DFT results

Task: estimate the harmonic transition-state theory on RPBE//rev-vdW-DF2 result for the reaction chd* → cyclo[CH2CHCHCHCHCH]* + H* on Ru(0001) precovered with 1.3 cod per nm² (1.59 nm² cell, chd: 1,3-cyclohexadiene, cod: 1,5-cyclooctadiene) (remark: any barrier to entering the layer is left out; may be too fast, as any rise to the separated fragments isn't counted).
Answer: log10 of the reaction probability per collision from the gas (300 °C, if the layer doesn't block it) -2.9